Simulation summary

## MgNiF₅ in C2/c, monoclinic
r2SCAN+U and HSE06 results
strongest infrared line: 653 cm-1
strongest infrared line's intensity: 518 km/mol
total infrared intensity: 2047 km/mol
highest polar longitudinal frequency: 763 cm-1

## KGd(CO₃)₂ in C2/c, monoclinic
r2SCAN and HSE06 results
strongest infrared line: 1518 cm-1
strongest infrared line's intensity: 2907 km/mol
total infrared intensity: 8406 km/mol
highest polar longitudinal frequency: 1650 cm-1